Computed values

Mg2BN2Br, (010) slab, about 10 Å thick, with P for the outermost B by DFT-HSE06 → theoretical E_gap 2.83 eV
AuInSn(110) surface in F-43m, No. 216, 4.7 Å film by DFT (LDA) → surface energy γ 0.86 J/m²
In3Se4 in R-3m, No. 166, magnesium substituting for indium (3-fold site), 1 in 12 by PET-OMat-S (machine-learned potential) (remark: doubtful: it includes the strain energy of another functional's geometry) → substitution energy E_sub -1.18 eV
TiMoCu in P4/nmm, No. 129, neutral molybdenum-on-copper antisite defect, 24-atom cell by DFT-PBEsol → electronic density of states near the Fermi level (within about 0.4 eV) 0.653 states/eV per atom
Y2Cu2Te in P-6m2 by HISS → bulk elastic modulus 71 GPa
TaW4Mo3 in Pmmm, No. 47, rhenium substituting for molybdenum (site 1 of 2), 1 in 12 by MACE-MPA-0 (machine-learned potential) → substitution energy E_sub 0.00 eV
Chevrel-phase Mo6BiSe8, neutral selenium-site vacancy (3-fold site), 30-atom cell by DFT-r2SCAN → electronic density of states near the Fermi level (within about 0.4 eV) 0.388 states/eV per atom
CoCuSn2(10-10) surface in P-3m1, No. 164, 13.8 Å film by DFT-r2SCAN → work function Φ 4.37 eV
ordered SnSe0.25Te0.75 in P2/c, No. 13, neutral tin-on-selenium antisite defect, 32-atom cell, from the pure elements by DFT-PBEsol (remark: doubtful) → E_form 1.34 eV
ordered Hf0.2Ti0.8C in I4/m, No. 87, neutral hafnium-site vacancy, 40-atom cell by optB88-vdW → electronic density of states near the Fermi level (within about 0.4 eV) 0.237 states/eV per atom
K2CdSnS4 in C2, No. 5, neutral sulfur-site vacancy (site 1 of 2), 32-atom cell by r²SCAN50 → theoretical largest Eg near the Fermi energy 5.105 eV, theoretical electronic gap between occupied and empty levels 5.105 eV [experiment: undoped K2CdSnS4 (monoclinic): band gap 2.2 eV]
VMnAl2(110) surface in F-43m, No. 216, 16.6 Å film by DFT-r2SCAN (remark: doubtful) → surface energy γ 0.90 J/m²
SrNiSiN in P4/nmm, (100) surface, 3.7 Å film by v2-sregTM → work function Φ 2.72 eV
Sc3GeS2 in P-3m1, No. 164 by HSE12+SOC → electronic density of states near the Fermi level (within about 0.2 eV) 0.247 states/eV per atom
Nb2W2Mo3 in C2/m, No. 12 by PET-OMat-S (machine-learned potential) → enthalpy of formation -0.06 eV per atom
MnSeO4 in Pnma, No. 62, nitrogen substituting for oxygen (2-fold site), 3.12% N by r²SCANh (remark: not the ground state) → theoretical largest Eg near the Fermi energy 1.444 eV, theoretical electronic gap between occupied and empty levels 1.444 eV, total spin moment per cell 39 μB, maximum spin magnetic moment on a single atom 4.605 μB
SrPdCuGe2 in I-4m2, No. 119 by r²SCAN+SOC → electronic density of states near the Fermi level (within about 0.4 eV) 0.430 states/eV per atom
Sc8MnFeAl6 in I4/mmm, No. 139 by DFT-PBEsol → electronic density of states near the Fermi level (within about 0.4 eV) 0.619 states/eV per atom, spin polarization near EF -17.68 %, maximum spin magnetic moment on a single atom 0.705 μB, mixing energy relative to Sc4FeAl3 and Sc4MnAl3 in the P4/mmm structure 2.020 meV/atom
ZnGa2GeO6 in P-3m1, No. 164, neutral germanium-on-gallium antisite defect, 40-atom cell, from the pure elements by DFT (LDA) (remark: doubtful: it includes the strain energy of another functional's geometry) → E_form 1.64 eV
Ga23GeSe12S12 in P31m by r²SCAN-L → maximum spin magnetic moment on a single atom 0.182 μB
TaMoN in P4/nmm, No. 129, cadmium substituting for tantalum, 1 in 8 by DFT-r2SCAN → a-axis lattice constant 3.106 angstrom, c 7.777 angstrom, ⟨d⟩ from the doped site to its 5 NNs 2.405 angstrom, atomic volume change ΔΩ/Ω0 1.423 %
Zr3RhCo2Ga3(10-10) surface in P-62m, No. 189, 6.0 Å film by DFT-PBEsol → surface energy γ 2.35 J/m²
Cr in Pm-3n, Na substituting for Cr (12-fold site), 1 in 32 by DFT-HSE06 → electronic density of states near the Fermi level (within about 0.4 eV) 0.535 states/eV per atom
AgGa4Al3 in C2/m, No. 12 by DFT-PBEsol → enthalpy of formation 0.02 eV per atom